DFT results

| crystal | space group | case | functional | remark | result |
|---|---|---|---|---|---|
| beryllium copper tin telluride BeCu2SnTe4 | I-42m | - | DFT-LDA | - | mean density of states in a window of roughly ±0.4 eV centred on EF 0.232 states/eV per atom |
| intermetallic MnFe2Co3 | P4/mmm | (110) plane strained biaxially by -1.2% | PBEsol+DMFT | - | largest long-lived d-shell local moment in the paramagnetic state 3.336 Bohr magnetons; max. d-shell μ_inst 3.543 Bohr magnetons |
| KLiRbIrH6 | F-43m | - | GGA-PBEsol | - | formation enthalpy -0.30 eV atom⁻¹ |
| lanthanum ruthenium arsenide LaRu2As2 | I4/mmm | - | PET-OMAD-S (machine-learned potential) | without LO-TO splitting | highest optical phonon frequency at Γ 269 cm⁻¹ |
| intermetallic LiCu3 | Pm-3m | shear strain of +1.2% between the [110] and [001] directions | SevenNet-0 (machine-learned potential) | without LO-TO splitting | highest optical phonon frequency at Γ 443 cm⁻¹ |
| intermetallic Ba2Au | P-3m1 | - | HSE | - | mean atomic volume 51.6 Å^3/atom |
| sodium hexafluoroplatinate | Fm-3m | - | vdW-DF2 | - | CBM effective mass 1.48 m₀ |
| intermetallic La4Rh4AgAu | C2/m | - | PET-OMat-S (machine-learned potential) | - | polycrystalline transverse sound velocity 1.374 km/s; θD from elastic constants 160.9 K |
| In3AlSe6 | Cm | - | rVV10 | - | computed minimum direct energy gap 0.374 eV |
| B8 magnesium telluride | - | (11-20) plane strained biaxially by -1.5% | MACE-MPA-0 (machine-learned potential) | - | ΔE vs. the undeformed cell 3.530 meV/atom; average in-plane stress (tensile positive) -1.436 GPa |
| TiMoCN | R-3m | at the lattice parameters of TiNbCN | HSE | - | mean density of states in a window of roughly ±0.2 eV centred on EF 0.445 states/eV per atom |
| Si5C | P3m1 | - | r²SCAN+rVV10 | - | mean density of states in a window of roughly ±0.2 eV centred on EF 0.075 states/eV per atom |
| ZnGePAs | I2_12_12_1 | - | r²SCAN | - | mean atomic volume 21.2 Å^3/atom |
| In4O4I3Br | Cm | - | SevenNet-0+D3(BJ) (machine-learned potential) | without LO-TO splitting | highest optical phonon frequency at Γ 505 cm⁻¹ |
| 2H-vanadium ditelluride | - | - | DFT-LDA | - | magnetic moment 0.20 μ_B/atom |
| calcium peroxide | C2/c | - | GGA-PBEsol | - | isotropic average of the lattice thermal conductivity tensor at 300 K 9.989 W/m·K; κl,avg (300 K, no isotope scattering) 10.10 W/m·K |
| intermetallic Ca2NiPtGa | Imm2 | at p = 6 GPa | GGA-PBEsol | without LO-TO splitting | highest optical phonon frequency at Γ 258 cm⁻¹ |
| KLi4CuO2Se | P4/mmm | - | evGW0@r²SCAN | - | computed minimum direct energy gap 4.184 eV |
| intermetallic PtNi2Co3 | P4/mmm | at the lattice parameters of PtNi2Al3 | r²SCAN | - | mean density of states in a window of roughly ±0.2 eV centred on EF 0.882 states/eV per atom; spin polarization near EF -67.04 %; largest atomic spin magnetic moment 2.166 Bohr magnetons |
| La2SbTe | P4/mmm | - | GGA-PBEsol | - | θD from elastic constants 224.0 K |
| B7N4As3 | I-4m2 | - | GFN1-xTB (tight binding) | - | hole effective mass (harmonic mean over directions) 0.394 m₀ |
| lanthanum silver cadmium antimonide LaAgCdSb2 | P3m1 | - | r²SCAN | - | CBM effective mass 0.31 m₀ |
| Ga3GeCN3 | Pm | at 1.5 GPa | HSE | - | computed Eg 3.30 eV |
| Hg2SeTe | P3m1 | at p = 0.5 GPa | PET-MAD-S 1.6 (machine-learned potential) | - | mean atomic volume 32.2 Å^3/atom |